* ordered Cd0.8Zn0.2Te (No. 82), neutral Zn interstitial, 30-atom cell, from the pure elements: vdW-DF3-opt2 (remark: doubtful: it includes the strain energy of another functional's geometry) formation energy 1.60 eV
* Zr2RuRh (Amm2): r2SCAN elastic Debye temperature 327.5 K
* ZnTeMoO6 (No. 18), two-dimensional structure, 2 layers: LDA computed smallest direct gap 2.992 eV
* RbBeCl3 (Cmc21), (010) surface, 13.7 Å film: HSE06 electron affinity 1.28 eV
* ZrMoSeTe3 (No. 156), neutral Zr-on-Mo antisite, 24-atom cell, from the pure elements: r²SCAN+SOC (remark: doubtful: it includes the strain energy of another functional's geometry) formation energy -1.28 eV
* ZrCuGaGe (No. 129), neutral Cu-on-Zr antisite, 32-atom cell, from the pure elements: HSE06 (remark: doubtful: it includes the strain energy of another functional's geometry) formation energy 2.90 eV
* Ti3Ga (No. 59), (100) facet, 4.6 Å film: r²SCAN+rVV10 surface energy 2.22 J/m2
* LaGa2Si2 (No. 164), Sb-on-Si substitution, 1 in 18: LDA density of states within about 0.4 eV of the Fermi level 0.376 states/eV per atom